{"compound": "NiAs-type TiS", "method": "r²SCAN+rVV10", "crystal density [g/cm^3]": 4.52, "energy relative to the most stable decomposition products [meV/atom]": 66, "cohesive energy per atom [eV/atom]": 5.63, "electronic density of states at the Fermi level N(E_F) [per eV per atom]": 0.69, "expt.": "density 4.46 g/cm³ (hexagonal, theoretical density)"}
{"compound": "LiSi8", "space_group": "No. 187", "method": "r²SCAN", "highest zone-centre vibrational wavenumber excluding the longitudinal-optical (LO) shift [cm^-1]": 487, "frequency of the lowest-lying optical mode [cm^-1]": 95, "rms vibrational wavenumber [cm^-1]": 331}
{"compound": "BaCaZnP2", "space_group": "No. 36", "method": "r²SCAN", "ε_∞ (polaron model input)": 8.81, "static dielectric constant ε_0 in the Fröhlich polaron model": 17.4}
{"compound": "EuCN2", "space_group": "No. 62", "method": "the free ion's multiplets", "μ_eff (free f ion, 300 K) [μB]": 7.9}
{"compound": "AgC2O2", "space_group": "No. 12", "method": "r²SCAN", "average volume per atom [A^3/atom]": 12.5}
{"compound": "KMn2PSe", "space_group": "No. 107", "system": "transition: Néel", "method": "r²SCAN+rVV10 fit to orders, Monte Carlo", "antiferromagnetic ordering temperature T_N by total-energy mapping [K]": 612}
{"compound": "Hf2BeZnB", "space_group": "No. 38", "method": "r²SCAN", "calculated E_g [eV]": 0.00}
{"compound": "Ba7Ga4Sb9", "space_group": "No. 59", "method": "r²SCAN+rVV10", "heat of formation [eV/atom]": -0.97}
{"compound": "LiSi", "space_group": "No. 123", "method": "r²SCAN", "calculated E_g [eV]": 0.00}
{"compound": "Ru3RhB6", "space_group": "P-6m2", "system": "compare: mixture", "method": "LDA", "V_0 (LDA) [A^3/atom]": 9.12, "LDA-calculated formation enthalpy ΔH_f at 0 K [eV/atom]": -0.320}
{"compound": "SrAl2ThO6", "space_group": "R32", "method": "r²SCAN", "crystal density [g/cm^3]": 7.26, "cohesive energy per atom [eV/atom]": 6.73}
{"compound": "ZrGa2Al", "space_group": "No. 139", "method": "r²SCAN", "magnetic moment [μB per atom]": 0.00}
{"compound": "β1-K2ThF6", "method": "r²SCAN+rVV10", "average volume per atom [A^3/atom]": 15.5}
{"compound": "Hf2SbN2", "space_group": "No. 164", "system": "wavelength: 633, thickness: 10", "method": "r²SCAN", "C*": 7, "fraction of incident solar radiation absorbed by a flat surface [%]": 57, "visible light transmittance of a 10 nm thick film [%]": 52, "hyperbolic window width ΔE [eV]": 0.56}
{"compound": "CsBr2F", "space_group": "P4/mmm", "method": "r²SCAN+rVV10", "crystal density [g/cm^3]": 4.03, "cohesive energy per atom [eV/atom]": 2.67}
{"compound": "Rb2SeI2Cl4", "space_group": "No. 87", "method": "r²SCAN", "r2SCAN high-frequency relative permittivity": 4.53}